| Compound | Space group | Case | measured | Theory | Remark | Magnetic moment per atom [μB per atom] |
|---|---|---|---|---|---|---|
| orthorhombic CoAgCu2 | Pmm2, #25 | +0.8% uniaxial strain along [001] | - | DFT (PBEsol) | - | 0.4 |
| hexagonal Pt4GeV | P-6m2, #187 | +2.4% biaxial strain in the (0001) plane | - | DFT-LDA | - | 0.2 |
| monoclinic MnSSe | P2/m, #10 | - | - | LDA (VWN) | - | 0.9 |
| hexagonal TiZn2 | P63/mmc, #194 | - | - | BLYP | - | 0.4 |
| VH2 | Fm-3m | on the lattice of TiH2 | - | r2SCAN meta-GGA | - | 0.6 |
| VSnSe4 | - | sheet, +1.6% biaxial strain in its plane | - | DFT (PBEsol) | doubtful | 0.1 |
| hexagonal VHI | P63/mmc, #194 | - | - | AM05 | - | 1.0 |
| rhombohedral MnZnTi2O6 | R3, #146 | +0.75% shear strain between [1-100] and [11-20] | - | DFT (PBE) | - | 0.5 |
| cubic Fe2GeC4 | Fd-3m, #227 | on the lattice of Fe2GeO4 | - | DFT (PBEsol) | - | 0.4 |
| TiSTe | P-6m2 | - | - | PBE+D3(BJ) | - | 0.0 |
| hexagonal MnZnS2 | P-6m2, #187 | - | - | DFT (PBEsol) | - | 1.2 |
| hexagonal FePtAs | P-62m, #189 | - | - | DFT (PBE) | - | 0.9 |
| orthorhombic CaTiAsI | Pmm2, #25 | - | - | DFT (PBEsol) | - | 0.5 |
| cubic CoNi3Al4 | Im-3m, #229 | - | - | DFT (PBEsol) | - | 0.1 |
| SrVMn2O7 | Pmmn | - | - | PBE+U | - | 0.6 |
| cubic Rb2LiMoF6 | Fm-3m, #225 | - | - | DFT (PBE) | - | 0.3 |
| cubic CaNi2Se4 | Fd-3m, #227 | - | - | DFT (PBE) | - | 0.2 |
| monoclinic MnNiCl2Br2 | C2/m, #12 | - | - | DFT-LDA | - | 1.2 |
| tetragonal MnFeCo6 | P4/mmm, #123 | +0.8% biaxial strain in the (110) plane | - | DFT (PBEsol) | doubtful | 0.9 |
| trigonal Hf3V2 | P3m1, #156 | on the lattice of Hf3Ta2 | - | DFT-LDA | - | 0.0 |
| KCrO2 | C2/m | -2% biaxial strain in the (100) plane | - | DFT (PBEsol) | - | 0.0 |
| cubic SrRuO3 | Pm-3m, #221 | - | SrRuO3 (orthorhombic perovskite, Pnma): saturation moment per atom 0.28 μB | HSEsol | - | 0.4 |
| MnFe3B4 | Pm | +1% biaxial strain in the (001) plane | - | DFT-LDA | - | 0.7 |
| hexagonal TaNbCo4 | P-6m2, #187 | spins alternating (11-20) planes | - | DFT (PBEsol) | doubtful | 0.1 |
| orthorhombic MnSeO4F | Pnma, #62 | - | - | r2SCAN meta-GGA | - | 0.0 |
| orthorhombic Mn4Se3Te | Pmm2, #25 | -1.2% uniaxial strain along [100] | - | r2SCAN meta-GGA | - | 0.0 |
| orthorhombic Fe3Co4Pt | Cmmm, #65 | +2.4% uniaxial strain along [001] | - | r2SCAN meta-GGA | - | 2.0 |
| tetragonal FeCo6Pt7 | P4/mmm, #123 | -1.5% biaxial strain in the (001) plane | - | r2SCAN meta-GGA | - | 1.3 |
| cubic perovskite KNiF3 | - | -1.5% biaxial strain in the (001) plane | - | HSE06 hybrid DFT | - | 0.0 |
| orthorhombic CoNiCu | Imm2, #44 | - | - | r2SCAN meta-GGA | - | 0.8 |
| tetragonal Ba2FeGe2O7 | P-421m, #113 | - | - | PBE+U | - | 0.0 |
| half-Heusler VNiAs | F-43m, #216 | - | - | DFT (PBEsol) | - | 0.6 |